Simulation summary

According to r2SCAN, the (001) surface of α-cristobalite-like CO2 (P41212) (film 7.1 angstroms in thickness) has an electron affinity of 3.3 eV.
According to PBEsol, the (11-20) surface of ordered Sc0.5In0.5N (P3m1) (film 3.5 angstroms in thickness) has an electron affinity of 3.0 eV.
According to HSE06@PBE, a sheet of InBr3 (C2/m) (1-layer slab) has an electron affinity of 3.9 eV.
According to r²SCAN+rVV10, a sheet of LaYGeI2 (R3m) (1-layer slab) (remark: doubtful) has an electron affinity of 4.3 eV.